Computed values

formula  space group  case  method  result
K2NiF4-type Ba2ZrS4  -  -  HSE06 with spin-orbit coupling where it matters, at 300 K  m*_DOS,h (HSE06) 2.05 mₑ; n-type DOS effective mass m_d* at the HSE06 level 0.94 mₑ
KIn5S8  Cm  -  HSE06 with spin-orbit coupling where it matters, at 300 K  m*_DOS,h (HSE06) 2.95 mₑ
monoclinic AgMgInTe3 (silver magnesium indium telluride)  Cm  -  HSE06 with spin-orbit coupling where it matters, at 300 K  m*_DOS,h (HSE06) 0.57 mₑ
alpha-Na2PtO3  -  -  HSE06 with spin-orbit coupling where it matters, at 300 K  m*_DOS,h (HSE06) 6.48 mₑ
trigonal Cd4Te3S  P3m1  -  HSE06 with spin-orbit coupling where it matters, at 300 K  m*_DOS,h (HSE06) 0.53 mₑ
tetragonal Li2SnGeS4  I-42m  carriers: holes  HSE06 with spin-orbit coupling where it matters, at 300 K  m*_DOS,h (HSE06) 1.29 mₑ
tetragonal AgZn2InS4 (silver zinc indium sulfide)  I-4  -  HSE06 with spin-orbit coupling where it matters, at 300 K  m*_DOS,h (HSE06) 1.76 mₑ
rhombohedral GeIBr  R-3m  -  HSE06  m*_DOS,h (HSE06) 3.61 mₑ; N_v*K* for holes (HSE06) 2.1; HSE06 hole effective mass along the lightest direction 1.38 mₑ; maximum effective mass of holes over all directions with the HSE06 hybrid functional 3.05 mₑ; min[E_VB1(k) − E_VB2(k)] for the top two valence bands near the VBM (HSE06) 0.18 eV; assured hole Fermi surface complexity factor (HSE06) 2.1